Computed values

r²SCAN-D4//ωB97X-D3(BJ) gives the gas-phase dissociative electron attachment e⁻ + PCl2(NHtBu) → PCl(NHtBu)⁻ + Cl (remark: not checked against measurements) a 0 K thermochemical threshold energy of 2.30 eV.
B3LYP-D4/C-PCM predicts that the second transition state in the aqueous oxidation of the Si-Ge bond of SiF3-GeH3 (a cluster model of SiGe) by H2O2 (3 further explicit waters, etchant at 1 mol/L, multistep oxidation; at this point: Ge-O forms, Si-Ge breaks, O-O breaks and H transfer) has a Si–Ge distance to the leaving group of 2.499 angstrom and an imaginary frequency magnitude of 381 cm⁻¹.
r²SCAN ΔSCF predicts that an O atom (neighbours Zn at 1.92 Å (which has 4 O), Zn at 1.97 Å (4 O), Ga at 1.99 Å (5 O), Zn at 2.08 Å (4 O)) in a-Ga-Zn-O (cation ratio Ga:Zn = 1:5) (defect-free, quenched sample 1) (remark: not checked against measurements; a learned potential made the glass) has an O 1s chemical shift in binding energy, referenced to the average of all O sites in the defect-free film of -0.16 eV.
r²SCAN+rVV10 on rescaled rev-vdW-DF2 geometries gives subsurface B_i in Al3Ta(110) (Al termination) (1.4 B atoms/nm², most stable site 2.15 to 5 Å deep) (remark: the same calculation in rev-vdW-DF2 missed its lab check on pure metals) an absorption energy of B relative to BH3(g) − 3/2 H2(g) (negative = exothermic) of 0.42 eV and an energy relative to the B adatom of -0.30 eV.